When BaLaThCu3Sb4 (space group I212121) is calculated with r2SCAN+rVV10, the bulk modulus K is 74 GPa.